Within r2SCAN, an O atom (bonded to 4 In at 2.07 to 2.25 Å) in amorphous In-Zn oxide (In:Zn = 2:1) (defect-free, quenched sample 6) (remark: such values missed their lab check; a learned potential made the glass) is found to have a ¹⁷O C_Q of 2.10 MHz and an electric field gradient asymmetry parameter of 0.43.

Within r2SCAN+rVV10, centrosymmetric orthorhombic (Pbcn) Hf0.5Zr0.5O2 with Sc dopants on 9.38% and V dopants on 9.38% of the metal sites (fully relaxed Hf13Zr13Sc3V3O64 supercell, one special quasi-random structure) (remark: not checked against measurements) is found to have a relative energy (polar Pca2_1 phase = 0) of 40.9 meV per formula unit.

Random substitution of molybdenum by palladium in molybdenum in Im-3m (3.0 defects per 100 lattice sites) was studied in PBEsol, where its RMS atomic displacement from lattice sites equals 0.04 Å and its greatest principal strain in any simulation cell with respect to the perfect crystal of equal volume, uncertain by ≤2 points equals 0.1 %.

an O-vacancy defect close to the Al2O3 (amorphous)/ZnO(11-20) heterointerface (0.5 Å into the ZnO from interface 1, total charge +2, reaction: H in the O vacancy + H on a nearby anion → the vacancy + H2) was studied in r2SCAN (remark: one path at one site in one model; the reactants have a lower arrangement; only H's modes are counted; not checked against measurements), where its zero-point energy correction to the forward activation energy, with hydrogen equals -0.101 eV, its zero-point vibrational energy (ZPVE) correction to the forward barrier height, deuterium case equals -0.071 eV, its ZPE correction to the reverse activation energy (H) equals 0.000 eV, its zero-point vibrational energy correction to the reverse activation barrier, deuterium isotope equals 0.000 eV, its ZPE correction to the reaction energy (H) equals -0.101 eV and its zero-point vibrational energy (ZPVE) correction to the energy of reaction, deuterium case equals -0.071 eV.

Within PBEsol ΔSCF on r2SCAN+rVV10 geometries, a surface O atom (bonded to Si, and to Nb of the adsorbate; 0.5 Å below the adsorbate-free surface's top heavy atom) beside the adsorbed product of the step O-H* + O-NbF4* → (O)2NbF3* + HF (earlier: NbF5 monomer binds at O-H and loses F as HF) on amorphous SiO2 with 4.1 OH groups/nm² (adsorbed at a surface density of 0.69 × 10¹⁴ per cm²) (remark: its lab check passed, but had no case like this; one small patch, and a learned potential made the glass; the surface is metastable, as it has a lower form; the product may have lower forms) is found to have an O 1s binding energy (referenced to the vacuum level of the adsorbate-free surface, calibrated to one measured line) of 537.49 eV and a XPS chemical shift of O 1s from the substrate component of -0.67 eV.

A recoil event initiated on the aluminum sublattice of aluminium antimonide in F-43m (144-atom simulation box at 0 K, individual trajectory at recoil energy 9.95 eV, 4 bonded Sb neighbours, impulse along [0.27 -0.77 1] at 48° to the direction towards one of them, Al atom 4.2 Å forward along the recoil axis and 1.1 Å off it) was studied in RPBE on r2SCAN geometries (remark: not checked against measurements), where its trajectory maximum of E_pot − E_pot(perfect crystal) equals 7.20 eV.

the gas-phase addition W((CH3)3CN)2(N(CH3)2)2 + CH3OH → W((CH3)3CNH)((CH3)3CN)(N(CH3)2)2(CH3O) was studied in PBE0-D3(BJ)//ωB97X-D3(BJ) (remark: not checked against measurements), where its enthalpy barrier at 298 K with respect to the free reactants on the singlet potential energy surface equals 25.1 kJ mol⁻¹.

Zn2SnO4 (P4122) with Mo on 12.5% of the Zn sites (3.1×10²¹ cm⁻³) (periodic array of neutral dopants, site beside 6 O, at the undoped r2SCAN lattice) was studied in r2SCAN (remark: not checked against measurements), where its mean stress-free linear lattice strain equals 1.050 %, its relative change in lattice parameter c on relaxing the cell equals 1.195 %, its lattice strain perpendicular to the c axis upon cell relaxation equals 0.978 %, its linear lattice strain per unit dopant concentration equals 3.40 Å3 and its calculated change in E_g due only to the lattice strain from the dopants equals -0.135 eV.

Within r2SCAN, a Ga atom (bonded to 4 O; 3.48 Å from the defect) at an O vacancy (charge +2; the missing O was bonded to 1 In, 2 Ga and 1 Zn; nearest metals Zn at 2.4 Å, Ga at 2.5 Å, In at 2.8 Å, Ga at 2.9 Å and Ga at 3.5 Å) in amorphous phase of In-Ga-Zn-O with 3:2:1 cation stoichiometry (remark: such values missed their lab check; a learned potential made the glass) is found to have a ⁷¹Ga NMR quadrupolar coupling parameter C_Q of 3.2 MHz and an electric field gradient asymmetry parameter of 0.33.

Within LAK on r2SCAN geometries, an O atom (neighbours Zn at 1.94 Å (which has 4 O), Zn at 2.02 Å (4 O), Zn at 2.07 Å (4 O), Zn at 2.10 Å (4 O), Zn at 2.28 Å (5 O); 2.67 Å from the defect) at interstitial H (charge -1; as H on metal; nearest metals Zn at 1.7 Å, Zn at 1.8 Å, Zn at 2.8 Å, Zn at 3.3 Å and Zn at 3.4 Å) in amorphous gallium-zinc oxide (1:5 Ga:Zn) (remark: such values missed their lab check; a learned potential made the glass; usually not the lowest form at this charge) is found to have a ¹⁷O C_Q of 1.42 MHz and an electric field gradient asymmetry parameter of 0.56.

the reaction Co(acac)2* → Co(CH3C(O)CHC(CH2)O)(acac)* + H* on Co/Si-terminated CoSi(100) precovered with 3.8 I per nm² (1.56 nm² cell, acac: acetylacetonate) was studied in harmonic transition-state theory on optB88-vdW//rev-vdW-DF2 (remark: the same calculation in rev-vdW-DF2 missed its lab check on clean surfaces' barriers; the barrier may be too high, as the path starts above the reactants' lowest state; the search may have missed a lower arrangement of the layer; may be too fast, as any rise to the separated fragments isn't counted), where its log₁₀ of the reaction probability per gas-surface collision at 300 °C, without blocking by the layer equals -0.1.

An O atom (bonded to 2 In and 1 Ga at 1.81 to 2.12 Å) in amorphous phase of In-Ga-Zn-O with 1:2:1 cation stoichiometry (pristine structure from quench run 5) was studied in r2SCAN (remark: such values missed their lab check; a learned potential made the glass), where its ¹⁷O C_Q equals 4.41 MHz and its electric field gradient asymmetry parameter equals 0.73.

Within PBE0-D3(BJ)//ωB97X-D3(BJ), the gas-phase formation of NbH2F3 and AlH2F from NbHF4 and AlH3 via ligand exchange (remark: not checked against measurements) is found to have an enthalpy of reaction at 298 K of -12.0 kJ mol⁻¹.

Within HSE06+D3(BJ)//r2SCAN+rVV10, a 6-atom Cu cluster on Si(100)-(2×1), with one Cl on each dimer atom (unreacted with the surface) (remark: the same calculation in r2SCAN+rVV10 missed its lab check; an atom lies within the surface; a larger cell may hold a lower, longer shape; rests on an intact structure that is metastable against reacting with the surface; the flat form isn't level) is found to have a relative energy of the upright or heaped isomer with respect to the flat-lying isomer of -0.34 eV.

Within r2SCAN + one-dimensional multiphonon theory with HSE06 coupling, the V_Al-V_N associate in wurtzite aluminium nitride in P63mc (M_tot = 1 μ_B at q = +3, M_tot = 0 μ_B at q = +2, metastable state at q = +2) (remark: the spin is unsure; may be a broken-symmetry spin state; one charge would lose its carrier to a band; the repulsion is overstated; such values missed their lab check badly, and real capture can be far faster) is found to have a direct multiphonon hole capture cross-section at 300 K, charge state +2 of 6.2e-24 cm².

Within rev-vdW-DF2//r2SCAN+rVV10, the etch step (*N)3SiF + H(g) → (*N)2SiHF + *N• (H• breaking the Si-N back bond, from the Si side) on amorphous Si3N4 surface with 4.3 F/nm² and 4.3 NH/nm² (pre-reaction Si–F 1.58 Å, Si–N 1.73/1.77/1.80 Å at the reacting Si, 1.80 Å bond cleaved, 1.16 nm² in-plane cell) (remark: not checked against measurements; its edge-sharing tetrahedra may be unusually reactive; one patch of a glass that a learned potential made; one site of one small amorphous model; the surface is metastable, as it has a lower form) is found to have an energy change on forming the product from the separated reactants of -0.67 eV.